{"formula": "ordered GaTe0.5Se0.5", "sg": "P3m1", "xc": "r2SCAN+D3(BJ)", "harmonic mean of the directional hole effective masses [m_e]": 0.271}